1. KTlHfF6 (P312): PBEsol mean electron effective mass 1.25 m_e